Formula  Space group  Case  Functional  Remark  Highest-frequency Γ mode without LO–TO splitting [1/cm]
AgCu2AuSn2  I4mm  +3.6% shear deformation between [110] and [001]  PET-OMat-S (machine-learned potential)  doubtful: the result may have an error that comes from the set-up or the analysis; without LO-TO splitting  169